First-principles data

We ran r2SCAN on InW4Se8 (F-43m) and found that its effective density of states at the valence band edge at room temperature is 5.7e+20 cm^-3, its separation of the two highest valence bands in the VBM spin channel is 0.00 eV and its separation of the valence-band edges of the two spin channels is 0.09 eV.
When RbAg2TiF8 (P-1) is calculated with r2SCAN, the effective density of states at the valence band edge at room temperature is 4e+20 cm^-3, the separation of the two highest valence bands in the VBM spin channel is 0.70 eV and the separation of the valence-band edges of the two spin channels is 0.24 eV.
We ran r2SCAN+rVV10 on InGa2PaCl8 (P2/m) and found that its effective density of states at the valence band edge at room temperature is 6.5e+20 cm^-3 and its energy separation ΔE to the next valence band is 0.16 eV.
When Bi25FeO39 (R3) is calculated with r2SCAN+U, the effective density of states at the valence band edge at room temperature is 1.8e+20 cm^-3, the separation of the two highest valence bands in the VBM spin channel is 0.00 eV and the separation of the valence-band edges of the two spin channels is 0.03 eV.
We ran r2SCAN+U on KVMo2O8 (C2/c) and found that its effective density of states at the valence band edge at room temperature is 6.7e+20 cm^-3, its separation of the two highest valence bands in the VBM spin channel is 0.00 eV and its separation of the valence-band edges of the two spin channels is 2.15 eV.
We ran r2SCAN+U on BaMnO(BO3) (Pnma) and found that its effective density of states at the valence band edge at room temperature is 3.2e+19 cm^-3, its separation of the two highest valence bands in the VBM spin channel is 0.33 eV and its separation of the valence-band edges of the two spin channels is 1.11 eV.
We ran r2SCAN+U on NiFeCrO4 (P21) and found that its effective density of states at the valence band edge at room temperature is 2.1e+20 cm^-3, its separation of the two highest valence bands in the VBM spin channel is 0.00 eV and its separation of the valence-band edges of the two spin channels is 0.11 eV.
We ran r2SCAN+U on Cr3Ti3Nb2O16 (P1) and found that its effective density of states at the valence band edge at room temperature is 1.9e+20 cm^-3, its separation of the two highest valence bands in the VBM spin channel is 0.02 eV and its separation of the valence-band edges of the two spin channels is 1.22 eV.